Calculated properties

| Compound | Space group | Method | Result |
|---|---|---|---|
| tetragonal CoMo4Ta5 | P4/mmm, no. 123 | r2SCAN meta-GGA | abs(m_spin) on Co (SOC) 1.54 Bohr magnetons; net spin moment μ_S from a spin-orbit calculation 1.06 μB per formula unit |
| MnNi5Pt6 | Cmmm | r2SCAN meta-GGA | abs(m_spin) on Mn (SOC) 3.89 Bohr magnetons; abs(m_spin) on Ni (SOC) 0.94 Bohr magnetons; abs(m_spin) on Pt (SOC) 0.34 Bohr magnetons; net spin moment μ_S from a spin-orbit calculation 10.29 μB per formula unit |
| orthorhombic Al2ZnIr2CoZr3 | Amm2, no. 38 | r2SCAN meta-GGA | abs(m_spin) on Co (SOC) 0.94 Bohr magnetons |
| monoclinic OsNa4N3 | Cc, no. 9 | r2SCAN meta-GGA | abs(m_spin) on Os (SOC) 0.25 Bohr magnetons |
| orthorhombic PuPaCa2O8 | Cmmm, no. 65 | r2SCAN meta-GGA | abs(m_spin) on Pu (SOC) 0.99 Bohr magnetons; net spin moment μ_S from a spin-orbit calculation 0.95 μB per formula unit |
| tetragonal Ga2AuRh4Mn | P4/mmm, no. 123 | r2SCAN meta-GGA | abs(m_spin) on Mn (SOC) 3.85 Bohr magnetons; abs(m_spin) on Rh (SOC) 0.39 Bohr magnetons; net spin moment μ_S from a spin-orbit calculation 5.36 μB per formula unit |
| Gd2UO6 | Immm | r2SCAN meta-GGA | abs(m_spin) on Gd (SOC) 6.84 Bohr magnetons |
| NaIrIO6 | P312 | r2SCAN meta-GGA | abs(m_spin) on Ir (SOC) 0.40 Bohr magnetons |
| monoclinic PuFe2Cl8 | C2/m, no. 12 | r2SCAN+U+rVV10 | abs(m_spin) on Fe (SOC) 3.49 Bohr magnetons; abs(m_spin) on Pu (SOC) 3.98 Bohr magnetons |
| monoclinic NiHgLi2F6 | P21/c, no. 14 | r2SCAN+U | abs(m_spin) on Ni (SOC) 1.74 Bohr magnetons |
| cubic BiNi4Sc | F-43m, no. 216 | r2SCAN meta-GGA | abs(m_spin) on Ni (SOC) 0.43 Bohr magnetons; net spin moment μ_S from a spin-orbit calculation 1.48 μB per formula unit |
| orthorhombic Pt2Rh3Fe2 | Cmmm, no. 65 | r2SCAN meta-GGA | abs(m_spin) on Fe (SOC) 3.27 Bohr magnetons; abs(m_spin) on Pt (SOC) 0.23 Bohr magnetons |
| cubic HgRbFr2F6 | Fm-3m, no. 225 | r2SCAN meta-GGA | abs(m_spin) on Hg (SOC) 0.33 Bohr magnetons; net spin moment μ_S from a spin-orbit calculation 0.98 μB per formula unit |
| tetragonal AgPt2Mn | P4/mmm, no. 123 | r2SCAN meta-GGA | abs(m_spin) on Mn (SOC) 3.94 Bohr magnetons |
| Ni2MnTe6 | C2/m | r2SCAN+rVV10 | abs(m_spin) on Mn (SOC) 3.64 Bohr magnetons |
| monoclinic IrCuCa2O6 | C2/m, no. 12 | r2SCAN+U | abs(m_spin) on Cu (SOC) 0.67 Bohr magnetons; abs(m_spin) on Ir (SOC) 1.03 Bohr magnetons |
| rhombohedral CrTlS2 | R3m, no. 160 | r2SCAN meta-GGA | abs(m_spin) on Cr (SOC) 2.82 Bohr magnetons; net spin moment μ_S from a spin-orbit calculation 3.00 μB per formula unit |
| monoclinic Sc3AsTe | P21/m, no. 11 | r2SCAN meta-GGA | abs(m_spin) on Sc (SOC) 0.17 Bohr magnetons |
| Na2UPuBr8 | P2/m | r2SCAN+U | abs(m_spin) on U (SOC) 2.65 Bohr magnetons; abs(m_spin) on Pu (SOC) 4.65 Bohr magnetons; net spin moment μ_S from a spin-orbit calculation 7.75 μB per formula unit |
| hexagonal Ta3CrS6 | P6322, no. 182 | r2SCAN meta-GGA | abs(m_spin) on Cr (SOC) 2.90 Bohr magnetons; net spin moment μ_S from a spin-orbit calculation 3.05 μB per formula unit |
| orthorhombic CoTa5 | Cmmm, no. 65 | r2SCAN meta-GGA | abs(m_spin) on Co (SOC) 1.48 Bohr magnetons; net spin moment μ_S from a spin-orbit calculation 0.76 μB per formula unit |
| monoclinic PaBaRb2Se4 | P2/m, no. 10 | r2SCAN+rVV10 | abs(m_spin) on Pa (SOC) 0.90 Bohr magnetons |
| CrTa2O6 | C2/m | r2SCAN+U | abs(m_spin) on Cr (SOC) 3.12 Bohr magnetons |
| tetragonal HgCuRa2O4 | P4/mmm, no. 123 | r2SCAN meta-GGA | abs(m_spin) on Cu (SOC) 0.47 Bohr magnetons |
| rhombohedral SnCrSe3 | R-3, no. 148 | r2SCAN+rVV10 | abs(m_spin) on Cr (SOC) 2.98 Bohr magnetons; net spin moment μ_S from a spin-orbit calculation 3.00 μB per formula unit |
| orthorhombic Pu2F5 | Ibam, no. 72 | r2SCAN+U | abs(m_spin) on Pu (SOC) 4.74 Bohr magnetons |
| Sc8Fe2Pt | C2/m | r2SCAN meta-GGA | abs(m_spin) on Fe (SOC) 1.94 Bohr magnetons |
| orthorhombic Ir2FeSr2 | Immm, no. 71 | r2SCAN meta-GGA | abs(m_spin) on Fe (SOC) 3.03 Bohr magnetons; abs(m_spin) on Ir (SOC) 0.16 Bohr magnetons; net spin moment μ_S from a spin-orbit calculation 0.29 μB per formula unit |
| CeIrI | P-3m1 | r2SCAN+rVV10 | abs(m_spin) on Ce (SOC) 0.97 Bohr magnetons |
| MnZrTaO6 | P42nm | r2SCAN+U | abs(m_spin) on Mn (SOC) 3.40 Bohr magnetons |
| orthorhombic IrSr2RbO5 | Immm, no. 71 | r2SCAN meta-GGA | abs(m_spin) on Ir (SOC) 0.70 Bohr magnetons |
| orthorhombic ReO2 | - | r2SCAN meta-GGA | abs(m_spin) on Re (SOC) 0.32 Bohr magnetons |